{"formula": "a-Ga-Zn-O (cation ratio Ga:Zn = 1:1)", "case": "Zn atom (bonded to 3 O at 1.90 to 1.94 Å), pristine structure from quench run 5", "xc": "r2SCAN with semicore states", "remark": "such values missed their lab check; a learned potential made the glass", "C_Q(⁶⁷Zn) [MHz]": 51.7}